| Formula | Space group | Theory | net magnetic moment μ [Bohr magnetons per atom] |
|---|---|---|---|
| UCuTl2Br8 | P2/m | r²SCAN+U | 0.00 |
| PaNi2Tl3O6 | C2/m | r²SCAN+U | 0.00 |
| Pb4PuTe5 | I4/mmm | r²SCAN+rVV10 | 0.58 |
| CoNb2S4 | Pnnm | r2SCAN meta-GGA | 0.00 |